{"formula": "CH3NH2* → CH2NH2* + H* on N/Ti-terminated TiN(100)", "xc": "r2SCAN+rVV10//rev-vdW-DF2", "remark": "the same calculation in rev-vdW-DF2 missed its lab check", "reaction barrier measured from the adsorbed reactant [eV]": 1.56, "ETS relative to the gas-phase reactant [eV]": 0.45}
{"formula": "ligand-transfer intermediate in the gas-phase reaction Ga(CH3)3 + BH3 → GaH(CH3)2 + BH2CH3", "case": "S = 0, new bonds formed and old bonds not yet broken", "xc": "ωB97X-D3(BJ)", "entropy change from the isolated reactants at 298 K and 1 bar [J/(mol K)]": -152.9, "length of the additional Ga-B bond between the two reactants [angstrom]": 2.24, "Mayer bond order (MBO) of the additional Ga–B bond linking the reactants": 0.29, "Σq_Hirshfeld (atoms of reactant 1) [e]": 0.26}
{"formula": "H–Ge(100)(2×1) with one Ge–H bond per dimer atom", "case": "band of the antisymmetric deformation of CH3 bonded to C (mixed with the scissor of CH2 bonded to C and N; 5 modes per cell) at the reacting site after the step Ge-H* + Hf(NEtMe)4 → Ge-Hf(NEtMe)3* + HNEtMe, cell area 1.3 nm²", "xc": "r2SCAN+rVV10", "remark": "the product may have lower forms", "lowest harmonic frequency in the band [1/cm]": 1472, "harmonic wave number of the uppermost mode in the band [1/cm]": 1491}
{"formula": "pseudomorphic W on Mo(110)", "case": "1 monolayer", "xc": "r2SCAN+rVV10", "electronic work function (EWF) [eV]": 4.99, "min. distance, first deposited layer to substrate molybdenum atoms [angstrom]": 2.66, "Bader charge per atom in the first layer [e]": -0.10, "magnitude of the topmost atomic layer's Hirshfeld magnetic moment per atom (spin only) [μ_B]": 0.00, "d-band center of the top layer relative to the Fermi level [eV]": 0.02}
{"formula": "AlMe3 adsorbed on GaN(10-10), with one NH2 on each top Ga and one H on each top N", "case": "intact molecule, surface coverage 1.01 nm^-2", "xc": "rev-vdW-DF2//r2SCAN+rVV10", "remark": "not checked against measurements", "adsorption energy relative to half a TMA dimer in the gas phase [eV]": -0.88}
{"formula": "polar orthorhombic (Pca21) Hf0.5Zr0.5O2 with Ca on 6.25% of the cation sites and compensating vacancies on 3.12% of the O sites", "case": "stress-free, one quasi-random Hf15Zr15Ca2O62 cell, uniform polarization reversal through the tetragonal structure", "xc": "r2SCAN+rVV10", "remark": "not checked against measurements; the tetragonal structure is distorted", "ferroelectric switching barrier [meV per formula unit]": 46.2, "total energy change on polarization reversal with the dopant configuration frozen [meV per formula unit]": 40.1, "spontaneous polarisation along c, taken as half the switched charge [μC/cm²]": 43.4}
{"formula": "gaseous NiH", "case": "name: nickel monohydride", "xc": "CCSD(T)//ωB97X-D3(BJ)", "remark": "not checked against measurements", "ionization energy without geometry relaxation [eV]": 8.59, "adiabatic ionisation potential (AIP) [eV]": 8.59, "EA (vertical) [eV]": 0.43}
{"formula": "m-hafnium dioxide", "case": "titanium interstitial defect (Ti(i)), charge +2, atom: Ti with 6 O at 1.93 to 2.50 Å and 2 Hf at 2.53 Å, part of the defect", "xc": "r2SCAN ΔSCF", "remark": "such values missed their lab check, which had only other elements; the ground state's spin is unsure", "Ti 2p binding energy minus that of titanium substituting for hafnium in charge state 0 [eV]": -2.71, "initial-state contribution to the Ti 2p core-level shift relative to substitutional Ti on the Hf site in charge state 0 [eV]": -2.88, "final-state contribution to the Ti 2p core-level shift relative to Ti on the Hf site in charge state 0 [eV]": 0.17}
{"formula": "amorphous In-Zn oxide (In:Zn = 1:3)", "case": "Zn atom (bonded to 4 O; 2.58 Å from the defect) at interstitial H (charge -1; as H on metal; nearest metals Zn at 1.7 Å, Zn at 1.8 Å, Zn at 2.5 Å, Zn at 2.6 Å and Zn at 3.0 Å)", "xc": "r2SCAN", "remark": "such values missed their lab check; a learned potential made the glass; usually not the lowest form at this charge; includes a lasting rearrangement of the glass; the sign means little, as η is near 1", "⁶⁷Zn quadrupole coupling constant (C_Q) [MHz]": 20.2, "asymmetry parameter of the nuclear quadrupole interaction": 0.91}
{"formula": "Mg in place of one W atom in the top plane of the W(100) surface", "xc": "rev-vdW-DF2", "vertical position of Mg above the clean surface's outermost atoms [angstrom]": 0.43, "off-centre displacement of the magnesium atom [angstrom]": 0.53, "shortest Mg–W distance [angstrom]": 2.91, "net charge on magnesium (Bader partitioning) [e]": 1.28, "maximal displacement magnitude among host atoms [angstrom]": 0.22}
{"formula": "hydroxylated α-cristobalite SiO2(101) (single silanols, 4.9 OH/nm²)", "case": "C atom (in C4H13MoN2; bonded to 3 H and N; 1.8 Å above the adsorbate-free surface's top heavy atom; one of 2 alike) of the adsorbed product of the step O-Mo(NMe2)3* → O-MoH(NMe2)2* + MeN=CH2 (earlier: Mo(NMe2)4 binds at O-H and loses NMe2 as HNMe2), at a coverage of 0.61/nm²", "xc": "r2SCAN ΔSCF on r2SCAN+rVV10 geometries", "remark": "its lab check passed, but had no case like this; not fully relaxed in its magnetic state; the product may have lower forms", "C 1s core ionization energy (relative to the vacuum level of the surface with no adsorbate, calibrated using one experimental peak) [eV]": 290.80}
{"formula": "GeF2Br⁺ formation from gas-phase GeF3Br (e⁻ + GeF3Br → GeF2Br⁺ + F + 2e⁻)", "xc": "PBE0-D3(BJ)//ωB97X-D3(BJ)", "remark": "not checked against measurements", "thermochemical threshold Eth(0 K) [eV]": 14.20}
{"formula": "amorphous oxide with a metal composition of In:Ga:Zn = 1:3:2", "case": "O atom (bonded to 2 In and 1 Zn; 2.97 Å from the defect) at an O vacancy (charge 0; the missing O was bonded to 2 Ga and 1 Zn; nearest metals Ga at 1.5 Å, Ga at 1.8 Å, Zn at 2.7 Å, Ga at 3.4 Å and Zn at 3.5 Å)", "xc": "r2SCAN", "remark": "such values missed their lab check; a learned potential made the glass", "¹⁷O C_Q [MHz]": 4.41, "asymmetry parameter of the nuclear quadrupole interaction": 0.14}
{"formula": "S + Sr system (two neutral atoms in free space)", "case": "putative electronic ground state", "xc": "scalar-relativistic r2SCAN", "energy of the highest occupied orbital at an internuclear distance of 0.5 Å [eV]": -5.11, "energy of the highest occupied orbital at an internuclear distance of 0.6 Å [eV]": -4.67, "energy of the highest occupied orbital at an internuclear distance of 0.7 Å [eV]": -3.63, "energy of the highest occupied orbital at an internuclear distance of 0.8 Å [eV]": -4.42, "energy of the highest occupied orbital at an internuclear distance of 0.9 Å [eV]": -3.21, "energy of the highest occupied orbital at an internuclear distance of 1 Å [eV]": -2.13}
{"formula": "interstitial F in amorphous In-Ga-Zn oxide (In:Ga:Zn = 2:3:1)", "case": "at a site where it rests at charge -1 as a fluoride ion, with F bonded to Ga at 1.91 Å, Zn at 2.02 Å, Zn at 2.05 Å, Fermi level at the conduction band minimum, against ½F2", "xc": "r2SCAN", "remark": "a learned potential made the glass; not checked against measurements; one site in one model", "formation energy in charge state -1 [eV]": -3.42}
{"formula": "HZO", "sg": "P-1", "case": "lead substitutional on zirconium (PbZr), alloy with an ordered atomic arrangement", "xc": "r2SCAN", "remark": "this charge state isn't settled", "net atomic charge of Pb from Bader analysis, defect charge state +2 [e]": 2.22}
{"formula": "gaseous AlI3", "case": "name: aluminium triiodide", "xc": "ωB97M-V//ωB97X-D3(BJ)", "I(5p) character of the attached electron's orbital at the anion's equilibrium geometry [%]": 35, "Al(3s) character of the attached electron's orbital at the anion's equilibrium geometry [%]": 33, "Al(3p) character of the attached electron's orbital at the anion's equilibrium geometry [%]": 25, "portion of the geometry-optimised anion's extra-electron orbital falling outside the shells occupied in the free atoms [%]": 7, "rms radius of the added electron's orbital at the anion equilibrium geometry [angstrom]": 2.4}
{"formula": "amorphous In-Ga-Zn oxide (In:Ga:Zn = 10:1:1)", "case": "In atom (bonded to 5 O; 2.80 Å from the defect) at interstitial H (charge +1; as a hydroxyl; nearest metals In at 2.5 Å, In at 2.6 Å, In at 2.8 Å, In at 2.9 Å and In at 2.9 Å)", "xc": "LAK on r2SCAN geometries", "remark": "such values missed their lab check, which had only other elements; a learned potential made the glass; the structure isn't a minimum in HSE06; includes a lasting rearrangement of the glass", "¹¹⁵In NQCC (C_Q) [MHz]": 184}
{"formula": "otherwise H-saturated Si(110)", "case": "reaction SnH4(g) → SnH3* + H* (dissociative adsorption) at two bonded surface atoms (bare Si and bare Si), 1.25 nm² surface cell", "xc": "r2SCAN+rVV10", "TS distance between the Sn and Si atoms that become bonded [angstrom]": 3.21, "TS distance between the H and Si atoms that become bonded [angstrom]": 1.62, "transition-state interatomic distance of the Sn–H bond broken in the reaction [angstrom]": 1.94, "lower bound on the imaginary frequency of the transition state [1/cm]": 75}
{"formula": "clean Ru(0001) surface", "case": "HfCl4 adsorbed on a full inhibitor layer of trichloro(propyl)silane (bound by Si(nPr)Cl3 → SiC3H7Cl* + 2 Cl*; 1.3 per nm²), lateral cell area 1.57 nm², under 10 Pa of gas", "xc": "transition-state theory on optB88-vdW//r2SCAN+rVV10", "remark": "not checked against measurements; the inhibitors move aside, over an unknown barrier; with estimated vibrations", "lg θeq for molecular adsorption at 250 °C, with no reactions considered": 0.0}
{"formula": "BN adspecies on the Si termination of NbSi2(10-12)", "xc": "r2SCAN+rVV10//rev-vdW-DF2", "remark": "the same calculation in rev-vdW-DF2 missed its lab check", "ΔEf (vs. BH3(g), NH3(g), H2(g)) [eV]": -1.39}
{"formula": "gaseous SiH2(OSiMe3)", "case": "name: dihydrido(trimethylsiloxo)silicon", "xc": "binary-encounter-Bethe (BEB) theory on Hartree-Fock orbitals with an ωB97M-V threshold", "remark": "not checked against measurements", "electron-impact total ionization cross section (TICS) at 50 eV [Å²]": 15.7, "electron-impact total ionization cross section (TICS) at 70 eV [Å²]": 16.6, "electron-impact total ionization cross section (TICS) at 100 eV [Å²]": 16.0, "electron-impact total ionization cross section (TICS) at 200 eV [Å²]": 12.6, "electron-impact total ionization cross section (TICS) at 500 eV [Å²]": 7.30, "electron-impact total ionization cross section (TICS) at 1000 eV [Å²]": 4.40}
{"formula": "aqueous conversion of [Ti(C3H3O4)2(OH)2(H2O)] (distorted octahedral, singlet, ligand bound by 3 carboxyl O, protonated at carboxyl O ×2) to [Ti(C3H2O4)(C3H3O4)(OH)(H2O)2] (octahedral, singlet, ligand bound by 3 carboxyl O, protonated at carboxyl O)", "case": "balanced by liquid water; ligand, in any protonation state: malonate", "xc": "r2SCAN-D4/SMD//B3LYP-D4 with no outer waters", "remark": "not checked against measurements", "ΔG°(25 °C) [kJ/mol]": 2.0}
{"formula": "wz-AlN:Be,Ge with 4.17% Be and 4.17% Ge as percentages of all cation sites", "case": "unstressed single-domain crystal, disorder represented by a single Al44Be2Ge2N48 quasirandom cell", "xc": "r2SCAN+rVV10", "remark": "not checked against measurements", "C11 [GPa]": 406, "C12 [GPa]": 138, "C13 [GPa]": 105, "C33 [GPa]": 385, "C44 [GPa]": 122}
{"formula": "layered hexagonal GaN doped with 16.7 cat% Sc, held flat", "case": "epitaxial constraint: wurtzite-phase (0001), biaxial strain -1%, single quasirandom configuration, Ga40Sc8N48", "xc": "r2SCAN", "remark": "not checked against measurements", "lattice constant a [angstrom]": 3.209, "unit-cell parameter c [angstrom]": 5.141}
{"formula": "Be + S system (two neutral atoms in free space)", "case": "head-on impact, CM-frame energies, lowest electronic state obtained", "xc": "scalar-relativistic ωB97M-V", "remark": "not checked against measurements", "distance of closest approach at 1000 eV [angstrom]": 0.2571, "distance of closest approach at 3000 eV [angstrom]": 0.1374}
{"formula": "rhodium aluminide", "sg": "Pm-3m", "case": "shear displacement by [001] across the (110) plane, normal strain of −3% across the plane (negative = compressive), σ⊥ held at the resulting value and its work included", "xc": "r2SCAN", "magnitude of the slip vector [angstrom]": 2.979}
{"formula": "Cu atom inserted into amorphous Hf2Si2O5N2", "case": "net charge +2, Fermi energy at midgap, cell average over ground-state sites", "xc": "r2SCAN", "remark": "not checked against measurements; a learned potential made the glass", "formation energy with μ_Cu = E(bulk Cu) [eV]": 2.21, "insertion energy relative to an isolated Cu atom [eV]": -1.69}
{"formula": "gas-phase reaction C6H5NH2 + Si(CH3)(OSiH3)3 → CH4 + Si(OSiH3)3(NHC6H5)", "case": "second reactant: a molecular model of a methyl; surface modeled: a low-k organosilicate", "xc": "ωB97X-D3(BJ)", "ΔS‡ (298 K, 1 bar, singlet path, vs. separated reactants) [J/(mol K)]": -208.1, "zero-point energy of the singlet transition state relative to the separated reactants [kJ/mol]": -5.3}
{"formula": "a vacancy of Mo in amorphous Mo2C", "case": "mean over sites", "xc": "r2SCAN", "remark": "not checked against measurements; a learned potential made the glass; sites were chosen for an easy hop of the host's atom", "barrier for a nearby molybdenum atom to jump into the vacant site [eV]": 0.87}
{"formula": "an adlayer of CH3O on Al-terminated RuAl(100)", "case": "1.07 nm² cell", "xc": "rev-vdW-DF2", "remark": "not checked against measurements; the surface itself rearranges; at best metastable in rev-vdW-DF2; a forced packing, past saturation; may be far too high, as forms that rebuild the surface were set aside", "E_f/adsorbate (mean) at 14.0 per nm², gas references CH4, H2O and H2 [eV]": 0.89, "E_f/adsorbate (mean) at 14.9 per nm², gas references CH4, H2O and H2 [eV]": 1.14}
{"formula": "the aqueous equilibrium HNO3 ⇌ NO3⁻ + H⁺", "case": "ligand, in any protonation state: nitrate", "xc": "ωB97M-V/C-PCM//B3LYP-D4 with no outer waters and a literature proton hydration energy", "remark": "the same calculation in ωB97M-V/SMD missed its lab check", "−log₁₀ Ka (T = 25 °C)": -4.4}